First-principles data

formula, symmetry, system, method, remark, result
non-crystalline SiO₂ with 4.1 surface OH groups per square nanometer, -, "tricarbonyl(trimethylenemethane)ruthenium adsorbed on a full inhibitor layer of tris(dimethylamino)(methyl)silane (bound by SiMe(NMe2)3 + H* → SiC5H15N2* + C2H7N; 1.4 per nm²), less one molecule per cell,, in-plane cell area 1.45 nm²", transition-state theory on ωB97M-V//r2SCAN+rVV10, not checked against measurements; one patch of a glass that a learned potential made; the slab has a lower form; with estimated vibrations, molecular desorption activation energy from the local Arrhenius slope at 250 °C 0.74 eV; log10 of the molecular desorption rate constant in s⁻¹ at 150 °C 8.8; log10 of the molecular desorption rate constant in s⁻¹ at 250 °C 10.5; log10 of the molecular desorption rate constant in s⁻¹ at 350 °C 11.6
bare (0001) face of ruthenium, -, "reaction [C5H14NSi]* + HfCp(OMe)3 → OMe* + [C5H14NSi]Hf(C5H5)(OMe)2* (HfCp(OMe)3 = (cyclopentadienyl)trimethoxohafnium) at a full inhibitor layer of (dimethylamino)trimethylsilane (bound by SiMe3(NMe2) → SiC5H14N* + ½ H2; 1.9 per nm²), cell footprint 1.57 nm², gas pressure set to 10 Pa", transition-state theory on r2SCAN+rVV10, "not checked against measurements; an unconfirmed saddle; the product can fall back, so it assumes a further step that takes 1 s; with estimated vibrations", "base-10 logarithm of the per-site net rate in s⁻¹ at 150 °C, assuming no competing reactions -26.2; base-10 logarithm of the per-site net rate in s⁻¹ at 250 °C, assuming no competing reactions -25.0; base-10 logarithm of the per-site net rate in s⁻¹ at 350 °C, assuming no competing reactions -24.1"
Zr-alloyed anatase TiO₂ with 4 Zr on the Ti sublattice per 8 formula units, -, "one SQS realization, zero-stress geometry, s.g. P21, axes in the parent anatase setting with a ≤ b", r2SCAN+rVV10, "this method missed its lab check; functionals disagree on how polar it is; the cell is polar, so this may be a frozen ferroelectric's response", soft-mode wavenumber along a 41 cm⁻¹; soft-mode frequency ω_s in the b direction 41 cm⁻¹; wavenumber of the soft transverse optical phonon polarised along c 41 cm⁻¹; soft-mode dielectric strength normalised to the sum over all polar phonons (E ∥ a) 0.12; Δε_soft/ε_ion along b 0.12; soft-mode fraction of the ionic dielectric constant along c 0.11
L12 ZrRh3, Pm-3m, "(001) top surface, current in that plane and perpendicular to [100], single crystal with fully diffuse surfaces", r2SCAN + a Boltzmann size-effect model, not checked against measurements; its bulk resistivity comes from a calculation that missed its lab check, thin-film resistivity at 295 K and 5 nm thickness 17.7 μΩ-cm; thin-film resistivity at 295 K and 10 nm thickness 14.9 μΩ-cm; thin-film resistivity at 295 K and 20 nm thickness 13.3 μΩ-cm